Within r2SCAN+rVV10, a free-standing ZrO₂ slab (parent phase: monoclinic P21/c, orientation: (100), cation layers: 6) (pristine surfaces, ε_biaxial = +3%) (remark: the same calculation in HSE06 missed its lab check; the k-mesh can miss a band edge) is found to have an IP (bulk VBM, average of both sides) of 7.76 eV.
Within HSE06 on r2SCAN+rVV10 geometries, a freestanding (100)-oriented HfO₂ thin film 8 cation layers thick, cut from the ferroelectric orthorhombic Pca2_1 phase (polar axis [001], F-substituted surfaces, 2 O per 25 Å² on each face exchanged for 2 F apiece) (remark: this method missed its lab check; the k-mesh can miss a band edge) is found to have an IP (bulk VBM, average of both sides) of 10.34 eV.
Within HSE06 on r2SCAN+rVV10 geometries, an unsupported 4-cation-layer Hf₀.₅Zr₀.₅O₂ (100) slab cleaved from the antipolar Pbca phase (indexed with a = 10.0 Å, b = 5.2 Å, c = 5.1 Å, alternating Hf/Zr layers, no adsorbates) (remark: this method missed its lab check; the k-mesh can miss a band edge) is found to have an IP (bulk VBM, average of both sides) of 8.59 eV.